{"formula": "B₄P₃Bi", "sg": "I4̄2m", "xc": "GFN1-xTB (tight binding)", "G_Hill [GPa]": 113.1, "VRH Young's modulus [GPa]": 268.2, "C11 [GPa]": 260.2, "C12 [GPa]": 81.98, "C13 [GPa]": 84.78, "C33 [GPa]": 258.9}
{"formula": "Rh₃Li₂NaSe₆", "sg": "R3̄", "xc": "MACE-MPA-0+D3(BJ) (machine-learned potential)", "G_Hill [GPa]": 25.32, "VRH Young's modulus [GPa]": 66.12, "C11 [GPa]": 114.9, "C12 [GPa]": 55.59, "C13 [GPa]": 39.51, "C33 [GPa]": 56.06}